Computed values

| crystal | symmetry | system | functional | remark | result |
|---|---|---|---|---|---|
| KNa2P | - | (110) slab, about 8 Å thick (on the ordered crystal's own axes) | HSE12 | - | computed energy band gap 0.8 eV |
| Ba2CdBi2 (100) surface | Cmc21 | 7.5 Å film | HSEsol | doubtful: it includes the strain energy of another functional's geometry | γ_surf 0.7 J m⁻² |
| HfAuIn | Cmcm | (001) surface, 6.8 Å film | r2SCAN+SOC | doubtful: it includes the strain energy of another functional's geometry | γ_surf 1.3 J m⁻² |
| Cu2SiS3 | Cmc21 | - | hybrid DFT (HSE06) | - | atomic volume 18 A^3/atom |
| La2FeSnO6 | R-3 | - | DFT-PBEsol | not the ground state | magnetization M 0.4 μ_B/atom |
| niobium diselenide | P63/mmc | manganese-on-niobium substitution (Mn_Nb) (site 2 of 2), 1 in 12 | vdW-DF-C09 | - | DOS near E_F (about ±0.4 eV) 0.542 states/eV per atom; near-E_F spin polarization -11.09 %; net spin magnetic moment per cell 0.692 μ_B; largest atomic spin magnetic moment 1.366 μ_B |
| MgGaNO (100) surface | Pca21 | 14.0 Å film | hybrid DFT (HSE06) | - | computed minimum direct energy gap 2.993 eV |
| VGeO4 | I-4 | neutral vanadium self-interstitial, 30-atom cell | DFT (r2SCAN) | - | largest displacement magnitude among host-lattice atoms 0.589 angstrom |
| Th2S3-type titanium(III) oxide | - | lead-on-titanium substitution (Pb_Ti) (site 2 of 2), 1 in 16 | DFT (r2SCAN) | - | net spin magnetic moment per cell 0.000 μ_B; largest atomic spin magnetic moment 0.001 μ_B |
| SrCaAg2 | - | (110) film, about 11 Å thick, with Ba for the outermost Ca | DFT-PBEsol | - | computed energy band gap 0.0 eV |
| CrGaAl2 | I4/mmm | neutral aluminum on the gallium site (Al_Ga), 32-atom cell | DFT-PBEsol | - | DOS near E_F (about ±0.4 eV) 0.383 states/eV per atom; net spin magnetic moment per cell 0.019 μ_B; largest atomic spin magnetic moment 1.672 μ_B |
| Tl2MnSnTe4 (100) surface | I-42m | 12.6 Å film | hybrid DFT (HSE06) | not the ground state | electron affinity (EA) 4.5 eV |
| In2Ga4N5As | P3 | neutral N vacancy (next to 3 Ga and 1 In), 36-atom cell | DFT (r2SCAN) | doubtful | net spin magnetic moment per cell 0.482 μ_B; largest atomic spin magnetic moment 0.027 μ_B |
| FeCoSi | Pnma | - | hybrid DFT (HSE06) | - | DOS near E_F (about ±0.4 eV) 0.252 states/eV per atom; near-E_F spin polarization -16.85 %; largest atomic spin magnetic moment 3.023 μ_B |
| BaPb2 | Pnma | - | r2SCAN+SOC | - | atomic volume 38 A^3/atom |
| CuAl2Se4 (101) surface | I-42m | 19.1 Å film | optB86b-vdW | doubtful: it includes the strain energy of another functional's geometry | γ_surf 0.7 J m⁻² |
| orthorhombic silver indium sulfide (100) surface | - | 7.0 Å film | r2SCAN+D4 | - | electron affinity (EA) 4.5 eV |
| Ti3AuH3 | Pm-3n | neutral Ti-on-Au antisite, 28-atom cell | DFT-PBEsol | - | DOS near E_F (about ±0.4 eV) 0.537 states/eV per atom |
| Mg4La3Sc | P4/mmm | neutral vacancy on the magnesium sublattice (V_Mg) (9-fold site), 32-atom cell, from the pure elements | DFT (r2SCAN) | - | formation enthalpy 1.5 eV |
| CSi4 | Imm2 | - | DFT-PBEsol | - | atomic volume 15 A^3/atom |
| Co2PdAl3 | P4/mmm | - | GAM | - | DOS near E_F (about ±0.2 eV) 0.426 states/eV per atom |
| Rh21NiPt2 | Immm | - | PET-OMat-S (machine-learned potential) | - | atomic volume 14 A^3/atom |
| CuPdAu10 | C2/m | - | DFT-PBEsol | - | atomic volume 16 A^3/atom |
| CuAl8 (110) surface | I4/mmm | 11.9 Å film | hybrid DFT (HSE06) | - | DOS near E_F (about ±0.2 eV) 0.313 states/eV per atom |